Calculated properties

Task: estimate the DFT (LDA) result for In₃P₂As (space group Imm2, no. 44).
Answer: average volume per atom 25 Å³/atom

Task: estimate the MACE-MPA-0+D3(BJ) (machine-learned potential) result for Mo2S3Se (space group P3m1) (-0.5% uniaxial strain along [1-100]).
Answer: average volume per atom 18 Å³/atom